Compound	Symmetry	System	experiment	Functional	Calculated direct band gap [eV]
ordered Sn0.5Ge0.5S	Pmc21	two-dimensional structure, 4 monolayers	-	r2SCAN+rVV10	0.807
Hf1 N1 Nb1 O3	P21	(100) surface, slab thickness = 14.9 Å	-	PBEsol	2.542
ordered Na0.5Li0.5SbSe2	Cm	(010) surface, slab thickness = 14.3 Å	-	HSE06@PBE	0.587
double perovskite LiLa2TaO6	-	(010) surface, slab thickness = 8.6 Å	-	HSE06@PBE	5.119
cubic LiI	-	(110) surface, slab thickness = 4.2 Å	bulk LiI (rock salt, Fm-3m): band gap 6.1 eV (mostly low-temperature values)	HSE06@PBE	4.660
BiSbSTe2	R3m	-	-	HSE06@PBE	0.152
AlBAsSb	R3m	(11-20) surface, 3.9 Å film	-	HSE06	2.007
Ag1 F4 Y1	R-3m	(11-20) surface, slab thickness = 7.9 Å	-	LDA	2.631